Computed values

formula & space group & case & method & remark & result \\
\hline
WN & Pm-3m & interstitial Cr & RPBE on r2SCAN geometries & not checked against measurements & solution energy of Cr relative to bulk Cr -0.34 eV \\
monoclinic ZrO₂ & - & As_Zr center, charge state -1 & HSE06 (partly with r2SCAN force constants) + T-matrix & not checked against measurements; the defect's scattering is probably a little low; a charged defect's resonance can depend on the cell's size; the host's anharmonic force constants fit less well than usual & lowest frequency of resonant phonon scattering, identified from phase shifts, sharp or broad 8.4 THz \\
bare Mo(110) surface & - & C atom (bonded to 2 H, N and C; C-N 1.46 Å, C-C 1.53 Å; one of 2 alike) of intact adsorbed Hf(NEt2)4, adsorbed at an areal density of 0.65/nm² & PBEsol ΔSCF on r2SCAN+rVV10 geometries & its lab check passed, but had no case like this; the hole is probably overscreened in this small cell; a charge-transfer final state, so the main line may lie higher & BE(C 1s) relative to the Fermi edge with single-line experimental calibration 286.13 eV \\
α-As₂Se₃ & - & Ptᵢ center & DD-RSH-CAM & - & shortest Pt–Se bond length, q = +2 2.45 Å; shortest Pt–Se bond length, q = 0 2.37 Å; shortest Pt–As bond length, q = -2 2.40 Å \\
bare Rh(111) & - & ordered monolayer of the carboxylic acid C13H23F3O2 (R-COOH → RCOO* + ½ H2, R = 12,12,12-trifluorododecyl), 3.22 molecules per nm², 1 per cell & rev-vdW-DF2 & not checked against measurements & energy change per molecule on reaction of the gas with the uncoated surface (negative if energy is released) -1.75 eV; SAM formation energy per area vs the unfunctionalized surface and gas-phase precursor (favorable when negative) -5.6 eV/nm²; WF of the uncoated surface 5.46 eV \\
reaction CHOH* → CH* + OH* on Al/Cu-terminated θ-CuAl₂(101) & - & - & harmonic transition-state theory on RPBE//rev-vdW-DF2 & - & log10(k1/s⁻¹), forward step, T = 200 °C 10.7; log10(k1/s⁻¹), forward step, T = 300 °C 11.2; log10(k1/s⁻¹), forward step, T = 400 °C 11.6; base-10 logarithm of the per-site reverse rate constant in s⁻¹ at 300 °C and unit coverages -1.3 \\
the aqueous conversion of [GeF2(H2O)] (trigonal pyramidal, singlet) to [GeF2(H2O)2] (seesaw, singlet) & - & balanced by liquid water & PBE0-D3(BJ)/SMD//B3LYP-D4 with no outer waters & not checked against measurements & standard free energy change ΔG° at 25 °C 14.6 kJ/mol \\
wurtzite Ga₀.₆₇Sc₀.₃₃N(0001) film sandwiched between C-terminated TiC(111) electrodes under short-circuit conditions & - & 8 cation planes, ordered alloy with zigzag chains of the minority cation, rock-salt TiC strained to the film, single domain, planes counted from the interface the polarization points away from & r2SCAN+rVV10 & not checked against measurements; the electrode is strained by up to 6.3%; an electrode reconstructed; an interface reacted & PDOS of cation plane 1 at the Fermi level 0.031 per eV per cation; PDOS of cation plane 2 at the Fermi level 0.0022 per eV per cation; PDOS of cation plane 3 at the Fermi level 0.00026 per eV per cation; PDOS of cation plane 4 at the Fermi level 5.2e-05 per eV per cation; PDOS of cation plane 5 at the Fermi level 8.4e-05 per eV per cation; PDOS of cation plane 6 at the Fermi level 0.00046 per eV per cation \\
low quartz (SiO₂) & - & Al_Si–As_Si, total magnetic moment 1 μB for q = -1 and 0 μB for q = -2 & DD-r2SCAN & one charge is never the lowest (negative U); the pair isn't bound at some charges; such values missed their lab check & ΔE_rel at q = -1, initial geometry q = -2 1.77 eV; Huang–Rhys factor in charge state -1, starting from the geometry of charge state -2 42; effective phonon energy ħΩ in charge state -1, along the -1/-2 configuration coordinate 36 meV; ΔE_rel at q = -2, initial geometry q = -1 2.05 eV; Huang–Rhys factor in charge state -2, starting from the geometry of charge state -1 46; effective phonon energy ħΩ in charge state -2, along the -1/-2 configuration coordinate 39 meV \\
AlP & F4̄3m & cleavage along the (110) plane, separated between two adjacent mixed Al–P layers, originally 1.94 Å apart & r2SCAN meta-GGA & - & rigid decohesion energy at an opening of 0.15 Å 0.082 J/m²; rigid decohesion energy at an opening of 0.3 Å 0.283 J/m²; rigid decohesion energy at an opening of 0.45 Å 0.551 J/m²; rigid decohesion energy at an opening of 0.6 Å 0.850 J/m²; rigid decohesion energy at an opening of 0.64 Å 0.932 J/m²; rigid decohesion energy at an opening of 0.8 Å 1.255 J/m² \\
reaction Ru(cymene)(chd)* → Ru(cyclo[CH2CHCHCHCHCH])(cymene)* + H* on Ru(10-15) precovered with 5.9 CO per nm² & - & 1.69 nm² cell, chd: 1,3-cyclohexadiene, cymene: p-cymene & r2SCAN+rVV10//rev-vdW-DF2 & the same calculation in rev-vdW-DF2 missed its lab check on clean surfaces' barriers; the barrier may be too high, as the path starts above the reactants' lowest state & change in apparent activation energy relative to the clean surface, both measured from the gas phase 1.47 eV \\
Nb4N3 & I4/mmm & Pd migration by the interstitial mechanism & r2SCAN meta-GGA & not checked against measurements & activation energy for migration within the (001) plane 3.16 eV; upper bound on the migration barrier for three-dimensional diffusion 4.05 eV; solution energy at the highest saddle point, relative to bulk Pd 7.21 eV \\
aqueous oxidation of the Si-H bond of SiH₂(SiH₃)-H (a cluster model of silicon) by H₂O₂ with HCl & - & 1 mol dm⁻³ preassociated etchant, 3 further water molecules treated explicitly, oxidation in one elementary step & B3LYP-D4/C-PCM & this method missed its lab check & increase in Gibbs energy at 25 °C across the pair of points setting the barrier in ωB97M-V 117.7 kJ/mol \\
single lead adatom on a bare TaC(100) surface & - & - & RPBE & the same calculation in r2SCAN+rVV10 missed its lab check on metal adatoms & adsorption energy referenced to the isolated gas-phase atom (negative if bound) -2.434 eV \\
BCl₃ + CH₃C(O)OH → BCl₂OC(CH₃)(O) + HCl TS (protolysis, gas phase) & - & singlet PES & ωB97X-D3(BJ) & - & bond-breaking B···Cl distance 2.35 Å; Mayer bond order of the scissile boron–chlorine bond 0.47; bond-breaking H···O distance 1.42 Å; Mayer bond order of the scissile hydrogen–oxygen bond 0.24; r_B–O (forming bond) 1.42 Å; B–O Mayer bond order (forming bond) 1.10 \\
wurtzite AlN alloyed with Y at 33.3% of the cation sites & - & (0001) layer under equibiaxial strain of +2%, one Al₃₂Y₁₆N₄₈ special quasi-random cell, domain-wall-free polarity inversion through the h-BN-like layered structure & DFT (PBEsol) & not checked against measurements & barrier height for polarization switching 196.9 meV per formula unit; ΔE between final and initial polarization states, E_final − E_initial, with dopants kept on their original sites 0.9 meV per formula unit \\